First-principles data

* gallium zinc oxide (amorphous, 5 Ga per 1 Zn), Ga atom (bonded to 5 O; 3.24 Å from the defect) at an O vacancy with one H 3.9 Å away (charge +1; as H on metal; the missing O was bonded to 3 Ga; the metals nearest to the vacant site are Ga at 1.8 Å, Ga at 2.1 Å, Ga at 2.4 Å, Ga at 2.9 Å and Ga at 3.2 Å): r²SCAN (remark: such values missed their lab check; a learned potential made the glass) C_Q(⁷¹Ga) -14.6 MHz, quadrupolar asymmetry parameter ηQ 0.40
* monoclinic ZrO₂, Ti(Zr)–Fᵢ center, charge -2, spin 1/2, about C1 symmetry, nucleus: O with 1 Ti at 2.00 Å and 2 Zr at 2.03 to 2.04 Å, 2.0 Å from the atom with the most spin: PBEsol on HSE06 geometries ¹⁷O A_iso 5.06 MHz, anisotropic part b of the ¹⁷O hyperfine interaction (A∥ = a_iso + 2b) -2.23 MHz, e²qQ/h for ¹⁷O 1.79 MHz, ∫(ρ↑ − ρ↓) dV over the atom's Voronoi cell 0.019 electrons
* W (Im3̄m), random substitution of tungsten by sulfur, 12.0 defects per 100 lattice sites: r2SCAN on PBEsol geometries (remark: not fully relaxed) approximate relative contribution of tungsten to the PDOS at EF 97 %, approximate relative contribution of sulfur to the PDOS at EF 3 %
* gaseous SeMe(NEt2), name: (diethylamido)(methyl)selenium: ωB97M-V//ωB97X-D3(BJ) (remark: not checked against measurements) VIE 8.17 eV, adiabatic EA (anion relaxes to weakly associated fragments) 0.16 eV, vertical detachment energy (VDE) of the anion as a loosely bound fragment complex 2.17 eV